First-principles data

| crystal | symmetry | system | theory | result |
|---|---|---|---|---|
| VCrPd14 | P4/mmm | neutral Pd vacancy (site 1 of 5), 32-atom cell | PBEsol | average outward displacement of the defect's nearest neighbors -0.029 Å; largest displacement of a host atom 0.030 Å |
| tetragonal zircon BiVO4(100) surface | I4_1/amd | film thickness 7.3 Å | HSE06 | mean distance to the closest neighbouring atom 1.777 Å; slab thickness between the outermost nuclei 6.141 Å; shortest interatomic contact 1.620 Å |
| TaMoS3Se | P3m1 | Se_S^0 (site 4 of 6), 36-atom supercell | rVV10 | near-Fermi-level density of states (DOS, window half-width ≈ 0.4 eV) 0.383 states/eV per atom |
| ZrMn2B2(100) surface | I4/mmm | film thickness 8.4 Å | PBEsol | surface energy 3.2 J m-2 |
| Ta3Sn | Pm-3n | - | GAM | near-Fermi-level density of states (DOS, window half-width ≈ 0.4 eV) 0.961 states/eV per atom |
| WTi3O8 | P2/m | V_Ti^0 (site 2 of 2), vs. pure elements, 24 atoms/cell | PBEsol | energy of formation 6.3 eV |
| Nb4InGaB2 | P-6m2 | - | r2SCAN | lattice constant a 3.221 Å; lattice parameter c 14.09 Å |
| alpha-Li3N | - | O_N, substitution level 1/8 | r2SCAN | substitution energy -2.7 eV |
| Nb2FePd(110) surface | P4/mmm | film thickness 7.9 Å | TM | near-Fermi-level density of states (DOS, window half-width ≈ 0.2 eV) 0.877 states/eV per atom |
| ordered Sc0.4In0.6N | R3m | V_In^0 (site 1 of 3), vs. pure elements, 30 atoms/cell | r2SCAN | energy of formation 6.3 eV |
| NbRhCoGa | I-4m2 | - | PBEsol | bulk modulus 228 GPa |
| Ca2BN | C2/m | Ca_i^0, 24-atom supercell | MS0 | near-Fermi-level density of states (DOS, window half-width ≈ 0.4 eV) 0.325 states/eV per atom |